Computed values

Compound	Space group	System	Theory	Remark	Result
HfMn₆Si₆	P6/mmm	-	DFT-r2SCAN	-	modulus of rigidity 133 GPa; elastic modulus (E) 320 GPa
ScInSn	I41/amd	(116) surface	RPBE	-	O adsorption energy (RPBE) -1.55 eV; RPBE-calculated adsorption energy E_ads for CO -0.86 eV; O adsorption energy minus CO adsorption energy (RPBE) -0.68 eV
pyrochlore La₂Hf₂O₇	-	Cu in an interstitial position	the study of a defect (r²SCAN, against HSE06's band edges)	-	formation energy of the defect with the Fermi level at mid-gap, under growth conditions that favour it 2.50 eV; interstitial E_f at EF = Eg/2 (elemental chemical potential) 2.50 eV
Gd3Ni7B2	P63/mmc	-	DFT-r2SCAN	-	K0 143 GPa
SrNi2(AsO4)2	I41cd	(110) surface	r²SCAN+U	-	surface energy γ 1.54 J m-2
hexagonal CoO	-	-	DFT-HSE06	-	magnetic moment 0.00 μB/atom
Fe11Ir5	P4/mmm	double counting: fixed, kelvin: 600	r²SCAN+DMFT at 600 K with a fixed double counting, paramagnetic	-	theoretical paramagnetic-phase band gap from dynamical mean-field theory 0.0 eV; maximum single-axis long-lived local moment of the paramagnetic phase from DMFT 2.36 Bohr magnetons; maximum instantaneous local moment along a single axis (DMFT) 2.65 Bohr magnetons
CuGeAs2	I-42d	(001) surface	RPBE	on (001), next to As, Cu and Ge	RPBE activation energy for O₂* dissociation 0.06 eV